Crystal; Case; Functional; Remark; Net s spin on the atom (in its PAW sphere) [electrons]; Net p spin on the atom (in its PAW sphere) [electrons]; Net d spin on the atom (in its PAW sphere) [electrons]
amorphous In-Ga-Zn-O (In:Ga:Zn = 1:2:1); "In atom (neighbours O at 2.10, 2.16, 2.21, 2.22, 2.25 and 2.34 Å; nearest metal Zn at 2.92 Å; 2.89 Å from the defect) at interstitial H (charge 0; as H on metal; nearest metals Zn at 1.7 Å, Ga at 2.5 Å, Ga at 2.8 Å, Ga at 2.9 Å and In at 2.9 Å)"; HSE06 on r2SCAN geometries; "a learned potential made the glass; this form is never the stable one in HSE06"; -0.001; -0.002; -0.001